With r2SCAN+rVV10, we obtain for the ligand transfer F* + SiCl4 → Cl* + SiFCl3, which hands Cl to a top Zr atom (originally bonded to 6 F) on β-ZrF4 (-111) facet (1.80 nm² cell) an interatomic Cl-Zr distance in the activated complex (bond made by the reaction) of 2.55 Å, an interatomic Si-F distance in the activated complex (bond made by the reaction) of 1.76 Å, a Si-Cl separation at the saddle point (bond broken in the reaction) of 2.36 Å, a F-Zr separation at the saddle point (bond broken in the reaction) of 2.18 Å and a minimum possible magnitude of the TS imaginary frequency of 53 cm⁻¹. Calculations on the ligand transfer F* + GaCl3 → Cl* + GaFCl2, which hands Cl to a top Zr atom (originally bonded to 5 F and 3 O) on fluorine-terminated m-ZrO2(-111) with a F surface density of 18.0 nm⁻² (1.33 nm² cell) with r2SCAN+rVV10 (remark: other bonds change too; the starting site has a lower form; the surface is metastable, as it has a lower form) yield an interatomic Cl-Zr distance in the activated complex (bond made by the reaction) of 2.46 Å, an interatomic Ga-F distance in the activated complex (bond made by the reaction) of 1.91 Å, a Ga-Cl separation at the saddle point (bond broken in the reaction) of 2.74 Å and a minimum possible magnitude of the TS imaginary frequency of 65 cm⁻¹.